Computed values

WS2, Fe_{i} diffusion, bulk 2H, net charge 0, unpaired electrons: 2
functional: HSE06
remark: this method missed its lab check
barrier height for (0 0 1) in-plane migration: 0.50 eV

InP, Ar_{i} diffusion, zinc-blende, net charge 0
functional: RPA+ on r2SCAN's orbitals
migration energy for three-dimensional diffusion: 1.04 eV

SiGe, Cu migration by the interstitial mechanism, ordered zinc-blende, charge +1
functional: RPA+ on HSE06's orbitals
remark: The lowest form's or the saddle's largest moves, in the smaller cell and then in HSE06, add up to over 0.8 Å, so HSE06's value is less sure
migration energy for three-dimensional diffusion: 0.12 eV

Sc2O3, H_{i} diffusion, bixbyite, singly negative
functional: r²SCAN
remark: this method missed its lab check
migration energy for three-dimensional diffusion: 1.54 eV

Ga2O3, O migration by the vacancy mechanism, β-phase, charge +2
functional: HSE06
remark: not checked against measurements
Em (shortest jump, 2.61 Å): 1.59 eV

ZrO2 in P21/c, monoclinic, In_{i} diffusion, monoclinic, singly positive
functional: r²SCAN
migration energy for two-dimensional diffusion in the (1 0 0) plane: 2.11 eV
upper-bound migration barrier for 3D percolation: 2.16 eV

Na2MgAlF7 in Imma, orthorhombic, V_{Na} migration, ion charge: 1, path: the easiest
functional: r2SCAN on a learned potential's paths
migration barrier: 0.38 eV

SiO2, Br_{i} diffusion, α-quartz, singly positive
functional: HSE06
remark: this method missed its lab check
Em along [0 0 1]: 0.47 eV